First-principles data

According to DFT-r2SCAN, Mg2(SeO3)F2 (No. 62) has a pressure derivative of the highest mode frequency of 4.6 cm-1/GPa, a γi of the highest-frequency mode of 0.41, a lowest mode Grüneisen parameter γi, excluding modes below 50 cm-1 of 0.1 and a bulk modulus of elasticity of 77 GPa. At the r²SCAN+U level, MgMnP4O12 (C2/c) (at 600 K) shows an intragrain lattice thermal conductivity along a for a grain size of 100 nm of 1.1 W/m·K, a lattice thermal conductivity κL of an individual 100 nm crystallite along the b axis of 1.3 W/m·K and an intragrain lattice thermal conductivity along c for a grain size of 100 nm of 1.2 W/m·K. According to DFT-r2SCAN, RaZnAsF (No. 129) has a specific isochoric heat capacity cv at T = 298 K of 0.248 J g⁻¹ K⁻¹. According to DFT-r2SCAN, Co4SnSe8 (No. 216) (at 300 K) has a third-order anharmonic force in classically sampled thermal configurations as a percent of the harmonic force of 16, a four-phonon scattering as a percentage of all scattering of heat-carrying phonons of 3 and a tunnelling contribution as a percentage of thermal conductivity of 2. At the DFT-r2SCAN level, Hf(AsO4)F (No. 12) shows a fixed-lattice dE_VBM/dT at 300 K of 0.95 meV/K, a zero-point shift ΔE_VBM without lattice expansion of 471 meV and a valence band edge shift at 300 K (fixed lattice) of 656 meV. At the r²SCAN+U level, NiCo2F6 (No. 136) shows a single-axis rms displacement u_rms (Ni, 298 K) of 0.076 Å, a single-axis rms displacement u_rms (Co, 298 K) of 0.078 Å and a single-axis rms displacement u_rms (F, 298 K) of 0.104 Å. At the DFT-r2SCAN level, Zn3InAlO6 (No. 160) shows a largest longitudinal component of the piezoelectric stress tensor in any direction of 0.31 C m⁻², a largest longitudinal piezoelectric modulus d of 1.9 pC/N, a highest piezoelectric d constant for shear deformation of 3.5 pC/N, a magnitude of dh of 0.2 pC/N, an effective g33 along the optimum direction of 23.1 mV m/N and a largest squared electromechanical coupling coefficient for thickness vibration of 0.4 %. According to DFT-r2SCAN, Ba3Sr4(BO3)3F5 (No. 186) has a refractive index n⊥ for polarisation normal to c of 1.677 and an index of refraction for c-polarized light of 1.711. According to DFT-r2SCAN, the inner-shell 2p electrons of P atoms in CuAu-ordered GaAs0.5P0.5 (reference: CoP, in space group 62) has a VBM-referenced binding energy (BE) of 128.15 eV, a ΔBE of -1.35 eV, a core-level shift excluding final-state screening of -1.76 eV and a final-state screening contribution to the chemical shift of 0.41 eV. At the r²SCAN+U level, La2Mo2O7 (I41/a) shows an E_f of -2.92 eV atom⁻¹. At the DFT-r2SCAN level, Na2PtO2 (Immm) shows a dimensionless Fröhlich coupling strength for electrons of 2.21, a polaronic binding energy of a conduction electron of 102 meV, a m*_pol (electron) of 1.5 m0 and a mean polar LO phonon energy of 46 meV. At the DFT-r2SCAN level, Hf2TiC3 (No. 164) shows a percent change in lattice parameter a per 1% change in volume of 0.34 and a Δc/c0 in percent at a ΔV/V0 of 1% of 0.33.